Q: What does r²SCAN+rVV10 give for a bilayer of MoSiGeN4 (N-Ge-N-Mo-N-Si-N from the bottom) on WSi2N4 with its upper layer shifted 5/12 of the cell's long diagonal from AbBcBbA AcCbCcA stacking (sites lettered from the bottom, anions in capitals, strained to a common lattice, AbBcBbA BaAcAaB is at 1/3) (remark: not checked against measurements)?
A: The energy relative to AbBcBbA BaAcAaB stacking is 14.43 meV per unit cell, the interlayer spacing between the facing atomic planes is 2.906 Å and the electrostatic potential step (vacuum above minus below) is 614.8 mV.